Fe2GaO4 (P4_122, no. 91), element: Fe
functional: PBEsol+U+V
mean U_LR: 6.80 eV
average metal–ligand intersite Hubbard V from linear response: 1.00 eV
d character of the VBM (PBEsol+U+V): 23 %

GdCrO4 (I41/amd), element: Cr
functional: PBEsol+U+V
mean U_LR: 7.06 eV
average metal–ligand intersite Hubbard V from linear response: 1.41 eV
d character of the VBM (PBEsol+U+V): 27 %